Simulation summary

r²SCAN ΔSCF on r²SCAN+rVV10 geometries run on α-cristobalite-phase SiO2(101) with 4.9 surface Si-H species per nm², O atom (in HO2; bonded to O, and to Si of the surface) of reacted O3 (split into OH (with H from the slab, on Si) and HO2 (with H from the slab, on Si)), adsorption density 0.61 nm⁻² (remark: its lab check passed, but had no case like this; other products may be lower) finished: initial-state term of ΔEB(O 1s) relative to the substrate line = 0.99 eV
ωB97M-V/SMD//B3LYP-D4 with no outer waters run on the aqueous equilibrium [Hf(C2H3O2)(OH)5]²⁻ + C2H4O2 ⇌ [Hf(C2H3O2)2(OH)4]²⁻ + H2O, ligand, in any protonation state: acetate (remark: not checked against measurements, and ωB97M-V/SMD's mean absolute error on binding constants is 9.3 log units) finished: log K value for the reaction at 25 °C = 5.3, standard molar Gibbs energy of reaction at 25 °C = -30.2 kJ mol⁻¹